Computed values

Task: estimate the VASP (PBEsol, Makov-Payne) result for three-coordinate F adjacent to Y in the HfO<sub>2</sub> layer of a HfO<sub>2</sub> (2 nm)/SiO<sub>2</sub> (1 nm) gate stack with an interface dipole of +0.2 V.
Answer: binding energy 0.518 eV, log10 of the threshold drift in mV -1.08, log10 of the gate leakage in A/cm² -2.00 and log10 of the telegraph noise in µV 1.73

Task: estimate the VASP (PBE-D3) result for PH<sub>3</sub> on the Zn site of Zn-doped MgO(001).
Answer: binding energy 0.219 eV

Q: What does CCSD(T) embedded in MP2 and periodic PBE-D3 give for C<sub>2</sub>H<sub>4</sub> on the Ca site of Ca-doped MgO(001)?
A: The binding energy is 0.324 eV.

Task: estimate the VASP (PBE-D3) result for N<sub>2</sub> on the Na site of Na-doped LiF(001) at an applied strain of +2%.
Answer: binding energy 0.103 eV

Task: estimate the VASP (PBE-D3) result for CH<sub>4</sub> on the Na site of Na-doped LiF(001) at an applied strain of +2%.
Answer: binding energy 0.0948 eV